Ba2ZrHfO6 [Fm-3m] was studied in DFT (PBEsol), where its volume per atom equals 14.4 Å³/atom.

Within PBE+D3(BJ), a sheet of InGaS2 (remark: doubtful) is found to have an ionization potential (IP) of 6.69 eV.